| formula | space group | system | theory | remark | result |
|---|---|---|---|---|---|
| Mg3CdS4 | P-43m | - | r2SCAN | - | density 2.791 g/cm³; mean distance to the nearest neighbour 2.464 Å; lattice constant a 5.714 Å; mean distance from Mg to its 4 nearest neighbours 2.453 Å; mean distance from Cd to its 4 nearest neighbours 2.541 Å |
| F6 Ga1 La1 | R-3 | - | r2SCAN | doubtful; without LO-TO splitting | top optical phonon 626 cm⁻¹ |
| Cr1 Fe1 Mn2 Zr2 | C2/m | - | PBEsol+SOC | doubtful | net moment 0.54 μB per atom |
| Cs3 O2 S2 Ta1 | Imm2 | - | r2SCAN | without LO-TO splitting | top optical phonon 839 cm⁻¹ |
| Al3 Cu3 Hf3 Ir1 Ni2 | Imm2 | - | PBEsol | - | longitudinal speed of sound in a polycrystal 4.622 km/s; transverse speed of sound in a polycrystal 2.060 km/s; elastic Debye temperature 284.6 K |
| Al1 As3 B2 | I-4m2 | - | r2SCAN | - | volume 16.6 Å³ per atom |
| TiIrCuAl6 | P4mm | - | r2SCAN | - | lattice constant a 4.228 Å; lattice constant c 8.763 Å; density 4.934 g/cm³; mean distance to the nearest neighbour 2.527 Å |
| B2 Ba1 Mg1 O5 | C2 | -1% biaxial strain parallel to (100) | HSE12s | - | calculated band gap 6.49 eV |